GGA-PBE predicts that an atomically thin sheet of Pt4SeS3Te4 (remark: doubtful) has a hole mass (harmonic mean over directions) of 2.033 m_e.